compound & symmetry & case & functional & remark & result \\
\hline
Ru(0001), with a quarter layer of O in hcp hollows (2×2) & - & O atom (bonded to C and Si) of intact adsorbed Si(nPr)(OMe)3, coverage 0.57 per nm² & RPBE ΔSCF on r2SCAN+rVV10 geometries & its lab check passed, but had no case like this & O 1s core-level binding energy relative to EF (calibrated against one experimental peak) 532.67 eV \\
the reactant complex of the gas-phase oxidative addition NbCp(CO)3 + H2O → NbHCp(OH)(CO)3 & - & singlet & ωB97M-V//ωB97X-D3(BJ) & not checked against measurements & enthalpy change from the free reactants at 298 K -74.8 kJ mol⁻¹ \\
dissociation of adsorbed CH₂NC(CH₃)NCH into adsorbed CHNC(CH₃)NCH and H on the Al/Ru-terminated RuAl(110) surface & - & - & rev-vdW-DF2 & this method missed its lab check & energy barrier for the surface reaction from the adsorbed initial state 0.22 eV \\
ordered Hf₀.₅Zr₀.₅O₂ & Pc, No. 7 & complex of a W-for-Hf substitution and a Sc-for-Hf substitution, polar orthorhombic phase, Hf and Zr in alternate (001) planes, charge 0, spin 1/2, about C1 symmetry, nucleus: Zr with 7 O at 2.03 to 2.27 Å, 3.41 Å from the atom with the most spin & HSE06 hybrid DFT & hardly checked against measurements for such a metal; the isotropic part lacks core polarization & axial hyperfine parameter b of ⁹¹Zr (defined by A∥ = a + 2b) -0.73 MHz \\
polar orthorhombic (Pca21) HfO2 with Ce on 12.5% of the cation sites & - & (111) film at 0% biaxial strain, one quasi-random Hf28Ce4O64 cell, uniform polarization reversal through the tetragonal structure & r2SCAN+rVV10 & this method missed its lab check; real films switch at far lower fields & intrinsic coercive field from the maximum slope of the switching path, forward 14.7 MV/cm; intrinsic coercive field from the maximum slope of the switching path, backward 14.0 MV/cm \\
rhodium metal (Rh) & Fm-3m, No. 225 & zinc atoms randomly occupying rhodium lattice sites, concentration of 2.9 per 100 host sites & r2SCAN on PBEsol geometries & - & N(EF) 1.2 states/(eV atom) \\
(-111)-oriented monoclinic HfO₂ with a hydroxylated surface holding 2.3 terminal OH, 2.3 bridged OH and 2.3 H₂O per square nanometre & - & C atom (bonded to 3 H and Si; one of 3 alike) of intact adsorbed SiMe3Cl, coverage = 0.76/nm2 & r2SCAN ΔSCF on r2SCAN+rVV10 geometries & its lab check passed, but had no case like this & C 1s BE (vs. E_vac of the adsorbate-free surface, one-point calibration to experiment) 289.73 eV \\
rock salt AlN with Be on 16.7% of the cation sites and Sn on 16.7% of the cation sites & - & stress-free, one quasi-random Al32Be8Sn8N48 cell & r2SCAN meta-GGA & not checked against measurements & a 4.150 Å \\
a free-standing (0001) film of 7 cation layers cut from wurtzite (P63mc) GaN & - & 2×2 cell, with 3 × (OH⁻ added on the positive face and H⁺ added on the negative face), doped with 1 Y for Ga per 35 Å² cell, dopants in the outermost cation layer at the polarization's negative face & one-shot HSE06 on r2SCAN+rVV10 orbitals and geometries & the same calculation in r2SCAN+rVV10 missed its lab check & segregation energy relative to the middle of the film (negative = favorable) -0.032 eV per Y \\
In₂O₃ (Ia-3) doped with fluorine to 4.8×10²⁰ cm⁻³ (1.04% of the oxygen sites) & - & periodic dopants in charge state q = 0, undoped lattice parameters from r2SCAN, w/o SOC & TASK on r2SCAN geometries & the same calculation in HSE06 missed its lab check & band-filling shift of the absorption edge for as many electrons in the rigid bands of the dopant-free host 0.768 eV; rigid-band electron optical effective mass of the undoped host at equal carrier density 0.345 m_e; bare plasma frequency ωp of the pristine host under rigid-band n-type doping to the same carrier density 1.38 eV \\
first-order saddle point along the gas-phase oxidative-addition pathway from RuCl₄ + HI to RuHCl₄I & - & on the S = 1 surface & ωB97X-D3(BJ) & spin-contaminated & magnitude of the imaginary wavenumber 219 cm^-1; length of the extra chlorine-iodine bond connecting the two reaction partners 3.04 Å; Mayer bond order of the additional Cl–I bond between the two reactants 0.21; Hirshfeld charge of the first reactant fragment -0.08 e; sum of atomic spin populations over the first reactant 2.78 \\
zinc-blende Si₀.₅Ge₀.₅ & - & complex of a Ge vacancy defect and a C-for-Si substitution, chemically ordered alloy, total spin moment of 1 μ_B in the -1 charge state and 0 μ_B in the -2 charge state & DD-r2SCAN & the same atoms are lower as another defect; such barriers missed their lab check, and real ones can be far lower & classical electron capture barrier at charge -1 from the configuration coordinate diagram 0.02 eV; Marcus barrier height for electron trapping at the defect with charge -1 0.01 eV; Marcus barrier height for hole trapping at the defect with charge -2 0.88 eV \\
4-atom molybdenum nucleus on the clean IrO₂(110) surface & - & most stable of the structures adsorbed flat & r2SCAN+rVV10 & may include a change of the surface itself; the thin slab distorts & d_min(Mo-Mo) in the cluster 2.21 Å; shortest adsorbate–O(surface) distance 2.00 Å; total Bader charge of the cluster 3.25 e; net Hirshfeld spin moment of the cluster 0.6 μ_B; cluster adhesion energy referenced to the unrelaxed gas-phase cluster in its supported shape (positive means bound) 14.83 eV \\
bixbyite In2O3 & Ia-3 & Ga on In's site next to a vacancy of In, on the In site with 6 O neighbours at a mean 2.18 Å and the In site with 6 O neighbours at a mean 2.19 Å, net spin 1 μB at charge -2 and 0 μB at charge -3, in a metastable form at charge -2 & r2SCAN meta-GGA & one charge is never the lowest (negative U); such energies were too low in their lab check & vertical photoionisation energy for electron release from charge state -3 0.92 eV \\
tungsten carbide (WC) & P-6m2, No. 187 & isostructural with WC, tensile axis [2-1-10], superposed isotropic tensile stress held at 2 GPa, remaining stresses relaxed, stress and strain with respect to the hydrostatically expanded crystal & r2SCAN meta-GGA & - & strain perpendicular to both the pulling direction and [0001] at 15% axial extension -4.5 %; strain perpendicular to both the pulling direction and [0001] at 17.5% axial extension -5.3 %; strain perpendicular to both the pulling direction and [0001] at 20% axial extension -6.1 %; strain perpendicular to both the pulling direction and [0001] at 22.5% axial extension -7.0 %; strain perpendicular to both the pulling direction and [0001] at 25% axial extension -8.3 %; strain perpendicular to both the pulling direction and [0001] at 27.5% axial extension -9.5 % \\
surface reaction HCOOH_ads → CHOH_ads + O_ads on Ir(111) with 3.9 × 10¹⁴ cm⁻² of preadsorbed CO & - & 1.03 nm² surface supercell & harmonic transition-state theory on rev-vdW-DF2 & this method missed its lab check on clean surfaces' barriers & log₁₀ of the forward rate constant kf (s⁻¹) at 200 °C 1.2; log₁₀ of the forward rate constant kf (s⁻¹) at 300 °C 3.2; log₁₀ of the forward rate constant kf (s⁻¹) at 400 °C 4.5; base-10 logarithm of the per-site reverse rate constant in s⁻¹ at 300 °C and unit coverages 5.8; log10 of the reactive sticking probability at 300 °C, assuming no blocking by the layer -8.3 \\
rhombohedral BTO & - & Cd-for-Ba substitution & HSE06 hybrid DFT & a further charge may be stable & highest stable charge state 4 e; minimum stable charge q_min 0.00 e \\
zinc-blende indium phosphide & - & Sb-for-In substitution, spin magnetic moments of 0 and 1 μB in charge states +2 and +1, respectively & HISS & this method missed its lab check & (2+/+) defect level above the top of the valence band 1.09 eV; (2+/+) defect level below the bottom of the conduction band 0.64 eV \\
bond cleavage in SiH₂OCH₃* to yield CH₃O* and SiH₂* on the Si-terminated HfSi(210) slab (bulk cell with b < c < a) & - & - & r2SCAN+rVV10//rev-vdW-DF2 & not checked against measurements & reaction energy relative to isolated adsorbed species, without coadsorbate interactions 0.03 eV \\
freestanding (-111)-oriented monoclinic ZrO₂ (P21/c) thin film with a thickness of 6 cation layers & - & clean, 1 Ta in place of Zr plus 1 N in place of O per 44 Å² surface cell, dopants in the second cation layer & one-shot HSE06 on r2SCAN+rVV10 orbitals and geometries & the same calculation in r2SCAN+rVV10 missed its lab check & segregation energy from the film center, negative if favorable -0.214 eV per Ta \\
ordered In₀.₂₅Al₀.₇₅As & P-43m, No. 215 & K-for-Al substitution, ordered phase of the alloy & DD-RSH-CAM & - & closest potassium–arsenic distance, charge state -2 2.94 Å; magnitude of the K displacement from its lattice site for defect charge -2 0.78 Å \\
hafnium nitride (HfN) & Fm-3m, No. 225 & Ga-for-Hf substitution, chemical potentials bounded by the elemental phases or spontaneous vacancy formation, competing compounds not considered & RPBE on r2SCAN geometries & not checked against measurements & dissolution energy of Ga from bulk Ga (Hf-rich) 3.72 eV; dissolution energy of Ga from bulk Ga (N-rich) 2.95 eV \\
the product complex of the gas-phase ligand exchange MoOCl3 + Zn(C2H5)2 → MoO(C2H5)Cl2 + Zn(C2H5)Cl & - & doublet & ωB97X-D3(BJ) & - & entropy minus the summed entropies of the isolated reactants, all at 1 bar and 298 K -189.0 J/(mol K); length of the extra chlorine-zinc bond connecting the two reaction partners 2.35 Å; Mayer bond order of the additional Cl–Zn bond between the two reactants 0.46; Hirshfeld charge of the first reactant fragment -0.15 e; sum of atomic spin populations over the first reactant 0.96 \\
the second intermediate in the aqueous cleavage of the Si-O bond of Si(CH2OH)(OH)2-OSiH3 (a cluster model of a low-k film or a silane's monolayer) by HF & - & 3 further explicit waters, etchant at 1 mol/L, associative path; at this point: adduct & B3LYP-D4/C-PCM & - & Si–O_LG distance (LG: leaving group) 1.939 Å; Si–F distance to the incoming group 1.715 Å; entering group–reaction centre–leaving group bond angle 177 deg \\